1. Mg4P6N12Te [I-43m]: r²SCAN powder d 2.39 pm/V, largest d with pump and harmonic polarised alike 3.27 pm/V, refractive index 1.97, Miller ratio 0.100 pm/V
2. BaAg2SiSe3S [P1]: r²SCAN powder d 7.03 pm/V, largest d with pump and harmonic polarised alike 12.1 pm/V, Miller ratio 0.045 pm/V
3. Ag2CdGeS4 [Pna21]: r²SCAN powder d 11.0 pm/V, largest d with pump and harmonic polarised alike 23.8 pm/V, Miller ratio 0.075 pm/V
4. SrZrSi2O7 [C2]: r²SCAN powder d 1.46 pm/V, largest d with pump and harmonic polarised alike 2.03 pm/V, Miller ratio 0.139 pm/V
5. ZnAl4As4Se [R3m]: r²SCAN powder d 23.2 pm/V, largest d with pump and harmonic polarised alike 32.5 pm/V, Miller ratio 0.071 pm/V
6. CaY4Si3O13 [P6_3]: r²SCAN powder d 0.12 pm/V, largest d with pump and harmonic polarised alike 0.28 pm/V, Miller ratio 0.009 pm/V
7. Zn3In2O6 [R3m]: r²SCAN powder d 5.31 pm/V, largest d with pump and harmonic polarised alike 12.0 pm/V, Miller ratio 0.129 pm/V
8. SrMg2V2O8 [I4_1cd]: r²SCAN powder d 0.30 pm/V, largest d with pump and harmonic polarised alike 0.46 pm/V, Miller ratio 0.018 pm/V
9. ullmannite-type BiIrS: r²SCAN powder d 83.7 pm/V, largest d with pump and harmonic polarised alike 114 pm/V, refractive index 4.404, Miller ratio 0.013 pm/V
10. MgAl2GeN4 [I-42m]: r²SCAN powder d 1.42 pm/V, largest d with pump and harmonic polarised alike 1.94 pm/V, Miller ratio 0.033 pm/V
11. Al2SnO(BO3)2 [R32]: r²SCAN powder d 2.13 pm/V, largest d with pump and harmonic polarised alike 3.08 pm/V, Miller ratio 0.313 pm/V
12. ordered In0.5Al0.5Sb [P-4m2]: r²SCAN powder d 114 pm/V, largest d with pump and harmonic polarised alike 156 pm/V, Miller ratio 0.086 pm/V
13. ordered Mg0.8Hg0.2S [R3m]: r²SCAN powder d 8.06 pm/V, largest d with pump and harmonic polarised alike 12.1 pm/V, Miller ratio 0.193 pm/V
14. BaZn(BO3)F [P-6]: r²SCAN powder d 1.38 pm/V, largest d with pump and harmonic polarised alike 2.00 pm/V, Miller ratio 0.201 pm/V
15. SrCaZn2F8 [I-4]: r²SCAN powder d 0.02 pm/V, largest d with pump and harmonic polarised alike 0.03 pm/V, Miller ratio 0.011 pm/V
16. Mg2TaN3 [Cmc21]: r²SCAN powder d 4.00 pm/V, largest d with pump and harmonic polarised alike 8.37 pm/V, Miller ratio 0.068 pm/V
17. Zn2GeSe4 [I-42m]: r²SCAN powder d 35.8 pm/V, largest d with pump and harmonic polarised alike 48.9 pm/V, Miller ratio 0.193 pm/V
18. α-vanadium pentoxide: r2SCAN+rVV10 powder d 0.00 pm/V, largest d with pump and harmonic polarised alike 0.00 pm/V
19. zinc sulfide (ZnS) [P3m1]: r²SCAN powder d 5.86 pm/V, largest d with pump and harmonic polarised alike 11.4 pm/V, Miller ratio 0.068 pm/V
20. ordered CdSe0.25S0.75 [R3m]: r²SCAN powder d 15.1 pm/V, largest d with pump and harmonic polarised alike 22.5 pm/V, Miller ratio 0.140 pm/V
21. Bi6TiO8(PO4)2 [C2]: r²SCAN powder d 1.66 pm/V, largest d with pump and harmonic polarised alike 2.70 pm/V, Miller ratio 0.027 pm/V
22. CdBeO2 [Pna2_1]: r²SCAN powder d 3.37 pm/V, largest d with pump and harmonic polarised alike 4.99 pm/V, Miller ratio 0.108 pm/V
23. Zn4TeSe3 [R3m]: r²SCAN powder d 23.7 pm/V, largest d with pump and harmonic polarised alike 35.6 pm/V, Miller ratio 0.119 pm/V
24. BaSrMgAs2 [Cmc2_1]: r²SCAN powder d 9.04 pm/V, largest d with pump and harmonic polarised alike 21.9 pm/V, Miller ratio 0.029 pm/V